Simulation summary

According to r²SCAN, Pd2AuSn2 in P3m1 has an electronic DOS at the Fermi energy of 0.33 per eV per atom.
At the r²SCAN level, AgY₂Si₂ in P4/mbm, no. 127 shows a worst-axis resistivity scaling figure of merit ρ0 × λ of 18.8 ×10⁻¹⁶ Ω m².
At the r²SCAN+rVV10 level, TlYCdCl6 in P-31c shows an electron DOS mass mde of 0.82 m_e, a conduction-band effective DOS at room temperature of 1.9e+19 per cm³, a CB1–CB2 separation of 0.07 eV, a hole effective mass of 1.4 m_e, a density-of-states mass md* for holes of 2.8 m_e and a NV (300 K) of 1.2e+20 per cm³.
According to r²SCAN, PbFr₂O₃ in Cmcm, no. 63 has a francium electric field gradient (Vzz) of -13.4 ×10²¹ V/m², a francium electric field gradient (EFG) asymmetry parameter of 0.19, a lead electric field gradient (Vzz) of -15.5 ×10²¹ V/m² and a lead electric field gradient (EFG) asymmetry parameter of 0.80.
At the r²SCAN level, In₂Pt₂Y in P3̄m1, no. 164 shows a formation energy of -0.90 eV per atom.
At the r²SCAN+rVV10 level, C₂₆H₁₀F₂N₄Se₂ in P1̄, no. 2 shows an electron effective mass m* of 1.90 m_e.
According to r²SCAN, Sr2PtSn6 in P-3m1 has a reflectivity (450 nm) of 62 %, a reflectivity (550 nm) of 61 %, a reflectivity (633 nm) of 60 % and a reflectivity (650 nm) of 60 %.
At the r²SCAN+rVV10 level, KMnVTe3 in P21/m shows a volume per atom of 29.6 Å³/atom.
According to r²SCAN, Y5W2C7 in Cmmm has a C_abs/V of a small sphere in water (400–700 nm) of 13 μm²/μm³ and a C_abs/V of a small sphere in water (700–1350 nm) of 6.2 μm²/μm³.
At the r²SCAN+rVV10 shifted to the HSE06 gap level, PbLiP in R3̄m, no. 166 shows a theoretical absorption edge offset above Eg of 0.56 eV, an absorption threshold for vertical transitions at α = 10 μm⁻¹ of 1.69 eV, an α_dir(589 nm) of 14 per μm and a maximum theoretical PV efficiency for a 0.5-micrometer-thick absorber (direct absorption only) of 7.9 %.
According to r²SCAN, Al₃Zr₂Hf₂ in P6/mmm, no. 191 has a shortest Hf–Hf bond length of 2.63 Å, a shortest Al–Al bond length of 2.69 Å and a shortest Zr–Zr bond length of 3.11 Å.
At the r²SCAN level, SrCu₂Se₂O₆Cl₂ in P2₁, no. 4 shows an electron DOS mass mde of 4.1 m_e, a conduction-band effective DOS at room temperature of 2.1e+20 per cm³, an energy difference from the first conduction band to the next with the same spin of 0.11 eV, an opposite-spin CB edge relative to the overall CB minimum of 0.11 eV, a hole effective mass of 16 m_e and a density-of-states mass md* for holes of 8.4 m_e.